Calculations on the reaction GeH4(g) + H* → GeH3* + H2(g) (exchange with a surface group; the molecule's Ge atom gives one of its own H atoms to the leaving group, and takes the surface's) at a surface Ge atom on Ge(001)-(2×1):H (2.56 nm² surface cell) with HSE06-D3(BJ)//r²SCAN+rVV10 (remark: not checked against measurements) yield an adsorption energy before reaction (negative if bound) of -0.32 eV, a reaction energy (from the separated reactants to the separated products) of -0.53 eV, a reaction energy (from the separated reactants to the adsorbed products, before desorption) of -0.61 eV and a desorption energy of the gaseous product of 0.08 eV.

Calculations on the reaction SiH2Cl2(g) → SiH2Cl* + Cl* (dissociative adsorption; the two halves go to facing atoms of two dimer rows) at whichever two nearby dimer atoms give the lowest path (bare Si and bare Si) on clean Si(001)-2×1, calculated in a cell of four dimers (1.18 nm² cell) with rev-vdW-DF2//r²SCAN+rVV10 (remark: not checked against measurements) yield an adsorption energy before reaction (negative if bound) of -0.43 eV and a reaction energy (from the separated reactants to the product, at the best site found) of -2.21 eV.